Computed values

BEEF-vdW gives the Ca_Y defect in cubic Laves phase YCo₂ (Fd3̄m, #227) (site fraction 1/8) a DOS within ~0.4 eV of E_F of 1.154 states/eV per atom, a DOS spin polarization near E_F of -57.33 %, a total magnetic moment per cell of 15.3 μ_B and a highest spin magnetic moment among all atomic sites of 1.256 μ_B. TM gives the neutral v_Fe defect (site 3 of 3) in Ti₄Fe₃Pd (P4/mmm, #123) (simulation box of 32 atoms) a DOS within ~0.4 eV of E_F of 0.789 states/eV per atom, a DOS spin polarization near E_F of 18.13 %, a total magnetic moment per cell of 2.573 μ_B and a highest spin magnetic moment among all atomic sites of 1.146 μ_B.